Calculated properties

r²SCAN gives Sr3Zn4 [Immm] (remark: without LO-TO splitting) a top zone-centre optical mode of 156 cm⁻¹.
r²SCAN gives Sr2CdSb2 [Cmc21] (remark: without LO-TO splitting) a top zone-centre optical mode of 153 cm⁻¹.
HSE gives rhombohedral Cs4PI [No. 166] (remark: without LO-TO splitting) a top zone-centre optical mode of 178 cm⁻¹.
rVV10 predicts that rhombohedral SnScSbTe4 [No. 160] (uniaxially strained by +1% along [0001]) (remark: without LO-TO splitting) has a top zone-centre optical mode of 213 cm⁻¹.
r²SCAN predicts that tetragonal RhLaSi3 [No. 107] (remark: without LO-TO splitting) has a top zone-centre optical mode of 360 cm⁻¹.
r²SCAN gives Cs2RbIrO6 [Fm-3m] (remark: without LO-TO splitting) a top zone-centre optical mode of 783 cm⁻¹.
rVV10 gives monoclinic BiScSb2Se2Te4 [No. 6] (+0.5% (010) biaxial strain) (remark: without LO-TO splitting) a top zone-centre optical mode of 210 cm⁻¹.
PET-MAD-S 1.6 (machine-learned potential) gives rhombohedral In2GaNaCl6 [No. 148] (remark: without LO-TO splitting) a top zone-centre optical mode of 297 cm⁻¹.
GGA-PBEsol gives tetragonal Zn2MgO3 [No. 119] (remark: without LO-TO splitting) a top zone-centre optical mode of 579 cm⁻¹.
PET-OMAD-S (machine-learned potential) predicts that CdGa4Bi4Se [R3m] (on the lattice of CdGa4Sb4Se) (remark: without LO-TO splitting) has a top zone-centre optical mode of 248 cm⁻¹.
r2SCAN+D3(BJ) gives monoclinic CdPSeS2 [No. 12] (remark: without LO-TO splitting) a top zone-centre optical mode of 563 cm⁻¹.
MACE-MPA-0 (machine-learned potential) gives hexagonal Mn3Ge [No. 194] (remark: without LO-TO splitting) a top zone-centre optical mode of 223 cm⁻¹.